| Compound | Symmetry | System | Functional | Remark | Result |
|---|---|---|---|---|---|
| slab model of the monoclinic HfO2 (001) surface (P21/c, free-standing, 6 cation layers) | - | 2×1 surface cell, unpassivated surfaces, 1 Ta_Hf and 1 N_O co-doping per 53 Å² supercell, dopants in the central layers of the slab | PBEsol on r2SCAN+rVV10 geometries | not checked against measurements | solution energy (taking up monoclinic TaON and giving off monoclinic HfO2) 0.541 eV per Ta; magnitude of the change on doping in the vacuum-level step 0.20 eV |
| tetragonal (P42/nmc) Hf0.25Zr0.75O2 with Si on 3.12% of the cation sites | - | stress-free, one quasi-random Zr24Hf7SiO64 cell | PBEsol | not checked against measurements | mean optical permittivity 5.44 |
| 4H-silicon carbide | - | point defect Os(Si), 4H polytype, charge -1, spin 1/2, on the hexagonal site of Si, about Cs symmetry, nucleus: Si with 4 C at 1.88 to 1.90 Å, 3.09 Å from the atom with the most spin, mean of 2 alike | PBEsol on HSE06 geometries | - | net spin on the atom (in its Voronoi cell) 0.011 electrons |
| Al(CH3)2 adsorbed on Al-terminated RuAl(100) precovered with 16.7 O per nm² | - | 1.07 nm² cell | rev-vdW-DF2 | this method missed its lab check on clean surfaces; the surface itself rearranges; the layer rearranges into a lower form than its reference; an adsorbed state may be short-lived | formation energy (against Al(s), CH4(g) and H2(g)) -1.73 eV |
| ordered In0.5Al0.5P | P-4m2 | point defect Pb(In), Δμ_i = 0 for all elements, relative to the elemental phases | r2SCAN with HSE06 band edges | not checked against measurements | formation energy with Fermi level in mid gap 1.58 eV; most stable charge with Fermi level in mid gap 1 e |
| amorphous Ga-Zn-O with Ga:Zn = 2:1 | - | O atom (bonded to 1 Ga and 2 Zn; 3.00 Å from the defect) at interstitial H (charge -1; as a hydroxyl; nearest metals Ga at 2.5 Å, Zn at 2.5 Å, Zn at 2.5 Å, Ga at 3.0 Å and Ga at 3.0 Å) | LAK on r2SCAN geometries | such values missed their lab check; a learned potential made the glass; metals trap two of the electrons; includes a lasting rearrangement of the glass | quadrupole coupling C_Q of ¹⁷O -4.17 MHz |
| atomic oxygen occupying a subsurface interstice of silicon/titanium-terminated TiSi(210) | - | axes b < c < a, the most weakly bound atom of an adsorbed layer of 5.1 O atoms/nm² (5 per cell), with the others left on the surface, most stable site 2.15 to 4.3 Å deep | r2SCAN+rVV10 on rescaled rev-vdW-DF2 geometries | the same calculation in rev-vdW-DF2 missed its lab check on pure metals | energy relative to O on the surface 2.14 eV |
| In0.5Ga0.5As(110) (clean surface) | - | etch step *AsH2 + *AsH → *As + AsH3(g) (AsH3 forming from AsH2 and a neighbouring AsH; once the site has reacted with 3 HBr), 1.46 nm² supercell | r2SCAN+rVV10 | the alloy is an ordered stand-in; the initial surface may have a lower form; the product's form varies between like surfaces | zero-point correction to the reaction energy (to the separated products) -0.05 eV |
| In at the coincidence interface of Cu(001) with TiN(001) | - | substituting for Cu 3.0 Å from the interface plane, one solute atom per 0.83 nm², matched at 13:9 surface cells, rotated by 33.7°, TiN strained by 1.5% and 1.5% | r2SCAN | not checked against measurements; an idealized interface, with no sites tried inside the TiN | segregation energy from a substitutional site in bulk Cu (negative if bound) -0.35 eV |
| Si(111) covered by 1 ML Br (one per top Si atom) | - | etch step (*Si)3SiBr + F(g) → Si-F-Si, with the radical bridging the two atoms whose bond has parted (F• breaking the Si-Si back bond), surface unit cell of 1.15 nm² | r2SCAN+rVV10 | its electronic state is in doubt | zero-point correction to the reaction energy (from the separated reactants to the product) 0.06 eV |
| AlH(CH3)2(ads) → AlH(CH3)(ads) + CH3(ads) on the Al-terminated (110) surface of Al3Ta at a CH3O precoverage of 8.6 nm⁻² | - | 1.4 nm² surface supercell | r2SCAN+rVV10//rev-vdW-DF2 | the same calculation in rev-vdW-DF2 missed its lab check on clean surfaces' barriers; the layer has a lower arrangement that the search missed; the surface itself rearranges; the layer rearranges into a higher form than its reference, and a lower one may exist; only an estimate, as no saddle converged | energy of the transition state relative to the gas-phase reactant 0.47 eV |
| a-Al2O3 (7.2 OH/nm²) | - | N atom (bonded to 2 C and Si, and to Al of the surface) of intact adsorbed SiH2(NEt2)2, θ = 0.45 nm⁻² | r2SCAN ΔSCF on r2SCAN+rVV10 geometries | not checked against measurements; one small patch, and a learned potential made the glass; the surface is metastable, as it has a lower form | core-level N 1s binding-energy shift (relative to N bonded to 2 C and Si in gaseous SiH2(NEt2)2) 0.90 eV; initial-state part of the N 1s shift (relative to N bonded to 2 C and Si in gaseous SiH2(NEt2)2) 1.87 eV; final-state (screening) part of the N 1s shift (relative to N bonded to 2 C and Si in gaseous SiH2(NEt2)2) -0.97 eV |
| non-crystalline In–Ga–Zn oxide with [In]:[Ga]:[Zn] = 5:1:3 | - | O atom (bonded to 2 In and 2 Zn; to 1 In and 2 Zn without the defect; 3.80 Å from the defect) at an O vacancy holding one H (charge -1; as H on metal; the missing O was bonded to 4 In; nearest metals In at 1.7 Å, In at 1.8 Å, In at 2.2 Å, In at 2.4 Å and Zn at 3.2 Å) | HSE06 on r2SCAN geometries | such values missed their lab check; a learned potential made the glass; it may ionize in a larger cell; metals trap two of the electrons, and in HSE06 such forms are almost never as stable as charge +1 | quadrupole coupling C_Q of ¹⁷O -1.42 MHz |
| monoclinic hafnium oxide | P21/c | C(O)-Sc(Hf), charge 0, spin 1/2, on the O site with 3 Hf at a mean 2.08 Å, about C1 symmetry, nucleus: O with 3 Hf at 2.04 to 2.11 Å, 2.73 Å from the atom with the most spin | r2SCAN on HSE06 geometries | in a test radical the isotropic part was over 25% off the all-electron value | isotropic ¹⁷O hyperfine coupling a -14.7 MHz; axial ¹⁷O hyperfine coupling b (A∥ = a + 2b) -6.54 MHz |
| non-crystalline In–Ga–Zn oxide with [In]:[Ga]:[Zn] = 1:3:2 | - | Ga atom (bonded to 4 O; 3.58 Å from the defect) at an O vacancy (charge +2; the missing O was bonded to 2 Ga; nearest metals Ga at 1.6 Å, Ga at 2.7 Å, Zn at 2.8 Å, Ga at 3.1 Å and In at 3.5 Å) | LAK on r2SCAN geometries | such values missed their lab check; a learned potential made the glass; includes a lasting rearrangement of the glass | quadrupole coupling C_Q of ⁷¹Ga 24.5 MHz |
| β-gallium oxide | C2/m | C(O)-Li(Ga), charge +2, at a 6-fold site of Ga, 3-fold site of O and a 4-fold site of O, C1 symmetry, local vibrational mode: the highest of 3, mainly a stretch of O-C | HSE06 at r2SCAN's lattice | its lab check passed, but had no case like this; the structure may be metastable in r2SCAN | harmonic wavenumber 1417 cm-1 |
| zinc-blende GaP | F-43m | Zr on Ga's site, net spin 0 μB at charge +1 and 1 μB at charge 0 | r2SCAN | such barriers missed their lab check, and real ones can be far lower | Marcus capture barrier (electron capture at charge +1) 1.30 eV |
| non-crystalline In–Ga–Zn oxide with [In]:[Ga]:[Zn] = 3:2:1 | - | O atom (bonded to 2 In, 1 Ga and 1 Zn; 2.64 Å from the defect) at an O vacancy (charge +2; the missing O was bonded to 1 In and 2 Ga; nearest metals In at 2.3 Å, Ga at 2.3 Å, Ga at 2.4 Å, In at 2.9 Å and In at 3.4 Å) | HSE06 on r2SCAN geometries | such values missed their lab check; a learned potential made the glass; includes a lasting rearrangement of the glass | quadrupole coupling C_Q of ¹⁷O -3.32 MHz |
| PdSi (palladium monosilicide) | Pnma | MnP structure with b < a < c, sheared on the (001) plane in the [010] direction, remaining stresses relaxed to zero | r2SCAN | - | distance between the Pd-Pd neighbours that the load stretches most (at 0% shear strain) 2.911 Å; distance between the Pd-Pd neighbours that the load stretches most (at 1.4% shear strain) 2.926 Å; distance between the Pd-Pd neighbours that the load stretches most (at 3.5% shear strain) 2.951 Å; distance between the Pd-Pd neighbours that the load stretches most (at 7% shear strain) 3.005 Å; distance between the Pd-Pd neighbours that the load stretches most (at 10.5% shear strain) 3.109 Å |
| zinc-blende GaAs | F-43m | C on As's site next to a vacancy of As, net spin 1 μB at charge -1 and 0 μB at charge -2 | HSE06 | one charge is never the lowest (negative U); the pair isn't bound at some charges; one vibration describes it poorly; such barriers missed their lab check, and real ones can be far lower | classical capture barrier from the configuration-coordinate curves (electron capture at charge -1) 0.07 eV; Marcus capture barrier (electron capture at charge -1) 0.05 eV; Marcus capture barrier (hole capture at charge -2) 0.15 eV |
| wurtzite aluminum nitride | - | Ca(Al)-Sc(Al), charge 0, spin 1/2, about C1 symmetry, nucleus: Al with 4 N at 1.85 to 1.90 Å, 1.9 Å from the atom with the most spin | PBEsol on HSE06 geometries | - | quadrupole coupling eQVzz/h of ²⁷Al 4.86 MHz; net spin on the atom (in its Voronoi cell) -0.002 electrons |
| α-cristobalite SiO2(101) terminated by 4.9 non-geminal single silanol groups per nm² | - | reaction O-TaCl4* + AlEt3 → O-TaEtCl3* + AlEt2Cl (ligand swap with a co-reactant; following O-H* + TaCl5 → O-TaCl4* + HCl; the grafted Ta is bonded to one O and one OH of the surface), surface cell area 1.63 nm² | r2SCAN+rVV10 | not checked against measurements; a lower path may exist | activation barrier (from the adsorbed state) 0.42 eV; transition-state energy (relative to the separated reactants) -0.92 eV; reverse barrier (from the adsorbed products) 0.84 eV; overall barrier (largest rise from any state to a later one, desorption included) 1.46 eV |
| hydrogenated amorphous SiCN with 21 atomic percent hydrogen (simulated as Si46N32C26H28) | - | reaction Si-C + H2 → Si-H + H-C of one molecule with one Si-C bond, for cleavage of one typical Si–C bond of length 1.96 Å, Si center bound to 3 N and 1 C, departing C bound to 4 Si, angles at C of 111°, 122° and 127° to the bond | PBE0-D3(BJ) on r2SCAN+rVV10 geometries | the same calculation in r2SCAN+rVV10 missed its lab check on reaction energies; the glass is a bond-switching model; this glass's gap and easiest reactions may be those of defects | reaction energy (from the free gas and the empty glass, negative if favourable) 0.85 eV |
| C | Fd-3m | S on C's site next to interstitial C, in its lowest form at each charge | r2SCAN | - | relaxation volume (charge +2, Fermi level at the valence band top) 17.1 Å³; relaxation volume (charge +2, Fermi level at the conduction band bottom) 18.7 Å³; slope of the formation energy with tensile biaxial strain in the (001) plane (charge +2, Fermi level at the valence band top, minimum over orientations) -1101 meV/%; slope of the formation energy with tensile biaxial strain in the (001) plane (charge +2, Fermi level at the valence band top, maximum over orientations) -614 meV/%; slope of the formation energy with tensile strain under uniaxial stress along [110] (charge +2, Fermi level at the valence band top, minimum over orientations) -597 meV/%; slope of the formation energy with tensile strain under uniaxial stress along [110] (charge +2, Fermi level at the valence band top, maximum over orientations) -280 meV/% |
| bare (0001)-oriented cobalt surface | - | Cl atom (bonded to Zr, and to Co of the surface; one of 2 alike) of intact adsorbed ZrCl4, θ = 1.19 nm⁻² | r2SCAN ΔSCF on r2SCAN+rVV10 geometries | not checked against measurements | core-level Cl 2p3/2 binding-energy shift (relative to Cl bonded to Zr in gaseous ZrCl4, after adding the adsorbate-free surface's work function) -2.51 eV; initial-state part of the Cl 2p3/2 shift (relative to Cl bonded to Zr in gaseous ZrCl4, after adding the adsorbate-free surface's work function) -0.06 eV; final-state (screening) part of the Cl 2p3/2 shift (relative to Cl bonded to Zr in gaseous ZrCl4, after adding the adsorbate-free surface's work function) -2.45 eV |
| non-crystalline In–Ga–Zn oxide with [In]:[Ga]:[Zn] = 2:1:2 | - | O atom (neighbours Ga at 1.87 Å (which has 4 O), In at 2.08 Å (5 O), In at 2.19 Å (6 O); 3.76 Å from the defect) at an O vacancy (charge 0; the missing O was bonded to 2 In, 1 Ga and 1 Zn; nearest metals Zn at 1.5 Å, Ga at 1.6 Å, In at 2.7 Å, In at 2.7 Å and Zn at 3.2 Å) | r2SCAN | not checked against measurements; a learned potential made the glass; with the core hole its sign may differ | initial-state O 1s binding-energy shift (relative to its element's mean in the defect-free film) 0.07 eV; initial-state O 1s binding-energy shift (relative to the same atom without the defect) -0.41 eV |
| interstitially dissolved oxygen just under the stepped (10-15) face of ruthenium | - | weakest-bound of 15 O_ads per cell (14.8 nm⁻²) taken to its lowest-energy site with depth between 2.15 and 4.3 Å, the rest remaining O_ads | BEEF-vdW on rescaled rev-vdW-DF2 geometries | the same calculation in rev-vdW-DF2 missed its lab check on pure metals | energy relative to O on the surface 2.63 eV |
| A-type lanthanum oxide | - | vanadium on the La site, M_tot = 0 μ_B at q = +2, M_tot = 1 μ_B at q = +1 | DD-r2SCAN | from an extrapolated curve; such barriers missed their lab check, and real ones can be far lower | classical capture barrier from the configuration-coordinate curves (electron capture at charge +2) 0.61 eV |
| splitting of surface-bound SiHI2 into adsorbed SiI2 and one hydrogen adatom on the silicon-terminated (110) face of Mo3Si precovered with 4.4 chlorine atoms per square nanometer | - | 1.35 nm² surface supercell | optB88-vdW//rev-vdW-DF2 | the same calculation in rev-vdW-DF2 missed its lab check on clean surfaces' barriers; the layer rearranges into a higher form than its reference, and a lower one may exist | activation barrier from the adsorbed reactant 0.51 eV |
| amorphous Ga-Zn-O with Ga:Zn = 5:1 | - | O atom (of a hydroxyl; neighbours Ga at 1.96 Å (which has 5 O), Ga at 1.97 Å (5 O); H at 1.005 Å; 1.01 Å from the defect) at interstitial H (charge +1; as a hydroxyl; nearest metals Ga at 2.3 Å, Ga at 2.4 Å, Ga at 2.5 Å, Ga at 2.6 Å and Ga at 3.4 Å), broadened by 1 eV, energy scale aligned to the experimental peak of ZnO | LAK with a full core hole on r2SCAN geometries | such values missed their lab check; a learned potential made the glass; includes a lasting rearrangement of the glass | onset of the O K-edge absorption (where the cross-section reaches 0.25 Mb) 533.67 eV; centroid of the O K-edge absorption (over 528 to 548 eV) 539.85 eV; peak energy of the O K-edge absorption (1st of 4 peaks) 535.3 eV; peak energy of the O K-edge absorption (2nd of 4 peaks) 537.2 eV; peak energy of the O K-edge absorption (3rd of 4 peaks) 539.6 eV; peak energy of the O K-edge absorption (4th of 4 peaks) 543.2 eV |
| InGaZnO4 (IGZO) | P2/m | Al(Ga)-Li(Zn), cation-ordered structure, total magnetic moment 1 μB for q = 0 and 0 μB for q = -1 | r2SCAN | the pair isn't bound at some charges; depends on the cell's size; such energies were too low in their lab check | vertical emission energy if radiative (electron capture at charge 0) 1.40 eV; vertical photoionization energy (hole release from charge 0) 0.39 eV |
| the gas-phase reaction AlCl2(Me-amd) → AlCl2 + Me-amd | - | Me-amd: N,N'-dimethylacetamidinato | a collision-limit estimate on CCSD(T)//PBE0-D3(BJ) | not checked against measurements; the program warned about an electronic state | log10 of an upper bound on the high-pressure rate constant in s⁻¹ (200 °C) -37.2; log10 of an upper bound on the high-pressure rate constant in s⁻¹ (300 °C) -27.1; log10 of an upper bound on the high-pressure rate constant in s⁻¹ (400 °C) -20.1 |